Computed values

DFT-r2SCAN predicts that an O atom (bonded to 2 In, 1 Ga and 1 Zn; 2.55 Å from the defect) at interstitial H (charge +1; as a hydroxyl; nearest metals Zn at 2.2 Å, In at 2.6 Å, Ga at 2.7 Å, In at 2.8 Å and Ga at 2.9 Å) in amorphous InGaZnO4 (remark: not checked against measurements; a learned potential made the glass; without the cell's charged background, about 0.2 eV higher per unit of positive charge; with the core hole its sign may differ) has an initial-state ΔBE(O 1s) vs. the O mean in the defect-free film of 0.17 eV and an O 1s binding energy shift in the initial-state approximation, relative to the same atom without the defect of -0.20 eV.
DFT-HSE06 gives interstitial Ti in diamond cubic Si [Fd-3m] (in its lowest form at each charge) a hydrostatic strain-induced shift in formation energy for charge state q = 0 at ΔV/V = -1.5% of 53 meV, a hydrostatic strain-induced shift in formation energy for charge state q = 0 at ΔV/V = +1.5% of -50 meV, an E_f(ε) − E_f(0) for charge state q = 0, biaxial strain ε = -2% in the (001) plane, most favorable orientation of 31 meV, a change in defect formation energy at -1% strain under uniaxial stress along [110] for charge state 0, most favorable orientation of 8 meV and a change in defect formation energy at +1% strain under uniaxial stress along [110] for charge state 0, most favorable orientation of -39 meV.
RPBE//rev-vdW-DF2 predicts that CH adsorbed on Si/Ti-terminated Ti5Si3(0001) (remark: the same calculation in rev-vdW-DF2 missed its lab check; the program warned about an electronic state) has a formation energy referenced to gas-phase CH4 and H2 of 0.76 eV.
r2SCAN+rVV10 gives the band of the rock of CH3 bonded to N (mixed with the umbrella of CH3 bonded to Si; the highest in wavenumber of 4 such; one mode per cell) at the reacting site before the step O-H* + O-SiMe2(NMe2)* → (O)2SiMe2* + HNMe2 (earlier: SiMe2(NMe2)2 binds at O-H and loses NMe2 as HNMe2) on amorphous SiO2 surface carrying 4.1 × 10¹⁴ OH/cm² (1.5 nm² surface cell) (remark: one small patch, and a learned potential made the glass) a contrib. of named motion to band of 39 %.